{"compound": "gaseous Rh(C5Me5)", "system": "name: (pentamethylcyclopentadienyl)rhodium", "method": "ωB97X-D3(BJ)", "zero point energy (ZPE) [eV]": 6.051}
{"compound": "diamond cubic Si", "space_group": "Fd-3m", "system": "Co on Si's site, net spin 2 μB at charge -1 and 3 μB at charge -2", "method": "HISS", "remark": "from an extrapolated curve; such barriers missed their lab check, and real ones can be far lower", "classical hole-capture energy barrier from the crossing of the configuration-coordinate curves, initial charge -2 [eV]": 2.08}
{"compound": "a-HfO2 (6.7 OH/nm²)", "system": "reaction C4H10O3P* + H2 → BuPO3H2 + H* at a full inhibitor layer of butylphosphonic acid (bound by BuPO3H2 + OH* → PC4H10O3* + H2O; 3.3 per nm²), 1.19 nm² supercell, gas pressure 10 Pa", "method": "transition-state theory on HSE06-D3(BJ)//r2SCAN+rVV10", "remark": "r2SCAN+rVV10 missed its lab check on layers' densities and losses; one patch of a glass that a learned potential made", "Arrhenius activation energy at 250 °C, relative to the adsorbed state [eV]": 1.82, "log10 of the rate constant from the adsorbed state in s⁻¹ at 250 °C": -9.0, "lg of the reactive collision probability at the surface at 250 °C": -30.8}
{"compound": "a regular As-As bond near the interface of Al2O3 on As-terminated GaAs(001)", "system": "1.0 Å into the GaAs from interface 1, the upper As-terminated (001) face of GaAs against Al2O3, total charge 0, reaction: As-As + H2O → As-OH + H-As", "method": "RPBE", "remark": "one path at one site in one model; an end point may not be fully relaxed; not checked against measurements", "total-energy change from initial to final state [eV]": 1.16}
{"compound": "gaseous RuS3", "system": "name: ruthenium trisulfide", "method": "ωB97M-V//ωB97X-D3(BJ)", "Ru 4d contribution to the orbital from which the electron is removed in vertical ionisation [%]": 66, "S 3p contribution to the orbital from which the electron is removed in vertical ionisation [%]": 22, "Ru 5s contribution to the orbital from which the electron is removed in vertical ionisation [%]": 12, "RMS radius of the orbital vacated by vertical ionization [Å]": 1.4}
{"compound": "bare Ru(0001)", "system": "full inhibitor layer of acetone (bound by acetone → C3H5O* + ½ H2), 1.57 nm² cell, 4.4 molecules per nm²", "method": "r2SCAN+rVV10", "remark": "this method missed its lab check on layers' densities and losses", "mean reaction energy, ΔE_rxn, per molecule [eV]": -1.13, "ΔE_rxn for re-adsorbing the most weakly bound molecule [eV]": -0.85}
{"compound": "InGaZnO4 in the amorphous state", "system": "O atom (bonded to 2 In and 1 Zn; 3.64 Å from the defect) at an O vacancy holding one H (charge +1; as H on metal; the missing O was bonded to 3 In and 1 Ga; nearest metals In at 1.9 Å, In at 2.1 Å, Ga at 2.4 Å, In at 2.4 Å and Ga at 3.3 Å)", "method": "HSE06 on r2SCAN geometries", "remark": "such values missed their lab check; a learned potential made the glass; includes a lasting rearrangement of the glass", "C_Q (e²qQ/h) of ¹⁷O [MHz]": 4.95}
{"compound": "SiClI2/MoSi2(10-11) (hexagonal phase, Si termination)", "method": "rev-vdW-DF2", "remark": "the surface itself rearranges; some starts fell apart, so it may be short-lived", "shortest bond from adsorbate Si to surface Si [Å]": 2.36, "closest I(ads)–Si(surf) contact [Å]": 2.89, "closest I(ads)–Mo(surf) contact [Å]": 2.91, "length of the Cl–Si bond in the adsorbed state [Å]": 2.08, "longest intra-adsorbate Si-I bond length [Å]": 2.68}
{"compound": "aqueous equilibrium [ZrF6]²⁻ + F⁻ ⇌ [ZrF7]³⁻", "method": "r2SCAN-D4/SMD//B3LYP-D4 with 12 explicit outer waters", "remark": "the same calculation in ωB97M-V/SMD missed its lab check; the method's mean absolute error on like measurements is 1.9 log units", "log10 of the complex formation constant at 25 °C": -4.8}
{"compound": "1,2,4-triazole adsorbed on bare TiN(100)", "system": "adsorbed as the whole molecule, 0.86 per square nanometre", "method": "r2SCAN+rVV10", "shortest bond length between an N atom of the adsorbate and an Ti atom of the surface [Å]": 2.24, "shortest hydrogen bond (N-H···N), adsorbate H to acceptor [Å]": 2.13, "largest change in nitrogen-hydrogen bond length on adsorption [Å]": 0.017, "largest change in carbon-nitrogen bond length on adsorption [Å]": -0.008, "largest adsorption-induced change in N-N bond length [Å]": -0.003}
{"compound": "gas-phase dissociative ionization e⁻ + SiF3(OPh) → SiF2(OPh)⁺ + F + 2 e⁻", "method": "ωB97M-V//ωB97X-D3(BJ)", "remark": "not checked against measurements", "minimum energy thermochemically required for the reaction at 0 K [eV]": 14.79}
{"compound": "α-cristobalite SiO2(101) with 4.9 single silanols per nm²", "system": "band of the wag of CH2 bonded to two C (one mode per cell) at the reacting site after the step O-H* + Si(nPr)(OMe)3 → O-Si(nPr)(OMe)2* + MeOH, 1.6 nm² cell", "method": "GGA-PBEsol", "remark": "such values missed their lab check in r2SCAN+rVV10; the product may have lower forms", "harmonic vibrational frequency [1/cm]": 1306}
{"compound": "gas-phase diatomic RhF dissociating to Rh + F", "method": "B2GP-PLYP-D3(BJ)//ωB97X-D3(BJ)", "remark": "not checked against measurements; a ground state's spin is unsure; an atom's spin-orbit lowering may be too small", "energy required to break the bond at T = 0 K [eV]": 3.91}
{"compound": "In-Ga-Zn oxide (amorphous, 1:3:2 metal atomic ratio)", "system": "O atom (bonded to 1 In, 1 Ga and 1 Zn; 3.64 Å from the defect) at interstitial H (charge -1; as H on metal; nearest metals Zn at 1.7 Å, Zn at 1.7 Å, Ga at 2.8 Å, Ga at 3.0 Å and Ga at 3.4 Å)", "method": "HSE06 on r2SCAN geometries", "remark": "such values missed their lab check; a learned potential made the glass; usually not the lowest form at this charge", "C_Q (e²qQ/h) of ¹⁷O [MHz]": 4.71}
{"compound": "H interstitial at the a-SiO2/a-InGaZnO4 interface, structural model 2", "system": "z = 0.1 Å into a-InGaZnO4 (z = 0 at interface 1), nearest bonded atoms 1 O at q = +1, 1 In and 1 Zn at q = -1", "method": "HSE", "remark": "one site in one model; shallow levels aren't counted", "stable charge state across the a-InGaZnO4 band gap [e]": 1}
{"compound": "S replacing Ru at the Σ7 (321) symmetric tilt boundary about [-111] in CsCl-type RuAl", "system": "one impurity atom per 1.00 nm²", "method": "r²SCAN", "remark": "not checked against measurements; the host has moments that may be an artifact", "ΔW_sep per solute atom (Rice-Wang), as-cleaved solute site, negative for embrittlement [eV]": -1.68, "ΔW_sep (solute at its as-cleaved surface site) [J m-2]": -0.27, "energy to transfer the solute from a substitutional site in bulk RuAl to the free-surface site where cleavage leaves it [eV]": -3.11}
{"compound": "polar orthorhombic (Pca21) Hf0.5Zr0.5O2 with Mg on 3.12% of the cation sites and compensating vacancies on 1.56% of the O sites", "system": "film orientation (001), -2% biaxial strain, Zr16Hf15MgO63 simulation cell, one quasi-random structure", "method": "r2SCAN+rVV10", "effective coordination number around O": 3.4, "average bond length of O [Å]": 2.118}
{"compound": "Ti(N(CH3)2)2 adsorbed on Si/Ti-terminated Ti5Si3(0001)", "method": "rev-vdW-DF2", "remark": "the program warned about an electronic state", "closest Ti(ads)–Si(surf) contact [Å]": 2.54, "shortest bond from adsorbate Ti to surface Ti [Å]": 2.62, "closest C(ads)–Ti(surf) contact [Å]": 2.49, "closest H(ads)–Ti(surf) contact [Å]": 2.01, "closest N(ads)–Ti(surf) contact [Å]": 2.16, "length of the C–H bond in the adsorbed state [Å]": 1.23}
{"compound": "cyclo[CH(Si)CHCHCHCH] adsorbed on Sc/Si-terminated ScSi(010) (axes c < a < b)", "method": "r2SCAN+rVV10//rev-vdW-DF2", "remark": "the same calculation in rev-vdW-DF2 missed its lab check; some starts fell apart, so it may be short-lived", "formation energy w.r.t. SiH4(g) + CH4(g) + H2(g) [eV]": 5.49}
{"compound": "sodium–gold neutral-atom pair in isolation", "system": "lowest-lying state found, measured from the free-atom dissociation limit", "method": "scalar-relativistic LDA", "remark": "not checked against measurements", "interaction potential at an internuclear distance of 0.6 Å [eV]": 718.4, "interaction potential at an internuclear distance of 0.7 Å [eV]": 421.9, "interaction potential at an internuclear distance of 0.8 Å [eV]": 257.9, "interaction potential at an internuclear distance of 0.9 Å [eV]": 162.0, "interaction potential at an internuclear distance of 1 Å [eV]": 103.6, "interaction potential at an internuclear distance of 1.1 Å [eV]": 66.51}
{"compound": "XeF2 adsorbed on the β-Si3N4(0001) surface bearing 6.0 F and 6.0 NH groups per nm²", "system": "adsorbed as the whole molecule, 0.67 per square nanometre", "method": "rev-vdW-DF2//r2SCAN+rVV10", "remark": "not checked against measurements; at best metastable, as a reacted form is lower in r2SCAN+rVV10", "adsorption energy E_ads (negative = exothermic) [eV]": -0.37}
{"compound": "gaseous TaCl3(OEt)⁻", "system": "singlet, anion of: trichloro(ethoxo)tantalum", "method": "ωB97X-D3(BJ)", "zero point energy (ZPE) [eV]": 2.007}
{"compound": "an antiparallel bilayer of HfS2 in AbC AcB stacking", "system": "at -2% biaxial strain, sites lettered from the bottom, anions in capitals", "method": "HSE06 on r2SCAN+rVV10 geometries", "remark": "not checked against measurements", "computed E_gap [eV]": 1.75}
{"compound": "the Σ75 (7-51)[11-2] symmetric tilt grain boundary in fcc Cu", "method": "RPBE", "remark": "the same calculation in r2SCAN missed its lab check", "grain boundary energy [J m-2]": 0.577}
{"compound": "Ge_Si defect 5.0 Å beneath the Ni/Si-terminated (010) surface of NiSi", "system": "indices refer to a cell with b < a < c", "method": "RPBE on rescaled rev-vdW-DF2 geometries", "remark": "the same calculation in rev-vdW-DF2 missed its lab check on pure metals", "E_f(Ge_Si) with respect to solid Ge and Si [eV]": 0.52}
{"compound": "rock-salt Al0.67Sc0.33N doped with 33.3 at.% Ga (cation basis)", "system": "zero pressure, one Sc16Al16Ga16N48 SQS", "method": "HSE06 on r2SCAN+rVV10 geometries", "remark": "this method missed its lab check", "computed E_gap (counting any defect levels) [eV]": 2.82}
{"compound": "clean (110) surface of tungsten", "system": "C atom (bonded to 3 F and C; C-F 1.34 to 1.35 Å, C-C 1.51 Å) of intact adsorbed hexafluoroacetylacetone (enol), surface coverage 0.88 nm⁻²", "method": "PBEsol ΔSCF on r2SCAN+rVV10 geometries", "remark": "its lab check passed, but had no case like this", "C 1s core-electron binding energy (CEBE) from E_F on a scale anchored to one measured line [eV]": 291.23}
{"compound": "gas-phase reaction Rh(CO)3 → Rh(CO)2 + CO", "method": "PBE0-D3(BJ)", "length of the Rh-C bond to the dissociating ligand before dissociation [Å]": 1.935, "cumulative Wiberg-Mayer bond order of the leaving ligand to the remaining fragment": 0.80, "relaxed force constant of the bond that breaks [N/m]": 206, "Bader charge of the leaving ligand in the reactant [e]": -0.13, "D_e to unrelaxed fragments [kJ mol⁻¹]": 159}
{"compound": "tetragonal (P4mm) PbTiO3(001) sandwiched between RuO2-terminated SrRuO3(001) electrodes under short-circuit conditions", "system": "t_FE = 17 cation layers, PbO-terminated, film strain ε_xx = ε_yy = -2%, cubic perovskite SrRuO3 strained to the FE lattice, sharp interfaces, single domain, layer index starting at the interface at the tail of P", "method": "r2SCAN+rVV10", "remark": "not checked against measurements", "DOS at the Fermi level in cation layer 7 [per eV per cation]": 3.2e-07, "DOS at the Fermi level in cation layer 8 [per eV per cation]": 2.9e-07, "DOS at the Fermi level in cation layer 9 [per eV per cation]": 1.3e-06, "DOS at the Fermi level in cation layer 10 [per eV per cation]": 2e-06, "DOS at the Fermi level in cation layer 11 [per eV per cation]": 1.5e-05, "DOS at the Fermi level in cation layer 12 [per eV per cation]": 6.8e-05}
{"compound": "Mo in place of one Ru atom 4.2 Å below the Ru/Si-terminated CsCl-type RuSi(110) surface", "method": "RPBE on rescaled rev-vdW-DF2 geometries", "remark": "the same calculation in rev-vdW-DF2 missed its lab check on pure metals", "E_f(Mo_Ru) with respect to solid Mo and Ru [eV]": 1.11}
{"compound": "cleavage of CCCCC* into CCC* and C2* on PtSi(011) terminated by Si (axis convention b < a < c)", "method": "harmonic transition-state theory on r2SCAN+rVV10//rev-vdW-DF2", "remark": "the same calculation in rev-vdW-DF2 missed its lab check on barriers; the surface itself rearranges; a much lower path may exist", "log10 of the reverse rate constant in s⁻¹ at 300 °C, per site at unit coverages": -0.8}
{"compound": "CpH adsorbed on Al/Rh-terminated RhAl(110)", "method": "rev-vdW-DF2", "ZPE change on adsorption [eV]": 0.04, "total net Bader charge summed over the adsorbate atoms [e]": -0.36, "adsorption-induced work function change at a coverage of one adsorbate per 1.01 nm² [eV]": -0.89, "largest harmonic frequency of the adsorbed species [1/cm]": 3089}